{"compound": "Cu4ZnCdGe2S4Te4", "space_group": "P1", "method": "hybrid DFT (HSE06)", "remark": "doubtful: it includes the strain energy of another functional's geometry", "energy of mixing from Cu2CdGeS2Te2 and Cu2ZnGeS2Te2 in the C2 structure [meV/atom]": 3.834}
{"compound": "orthorhombic PtSi", "space_group": "Pnma, #62", "system": "Zr_Pt, with 12.5% zirconium", "method": "r2SCAN+SOC", "density of states within about 0.4 eV of the Fermi level [states/eV per atom]": 0.358}
{"compound": "Rh3Ru", "space_group": "P6_3/mmc, #194", "system": "(0001) surface plane, t_film = 6.5 Å", "method": "hybrid DFT (HSE06)", "remark": "doubtful", "density of states within about 0.2 eV of the Fermi level [states/eV per atom]": 1.362}
{"compound": "Sn3TaSSe7", "space_group": "P3m1, #156", "system": "Nb_Ta, 1 out of 4", "method": "OFR2", "density of states within about 0.4 eV of the Fermi level [states/eV per atom]": 0.207}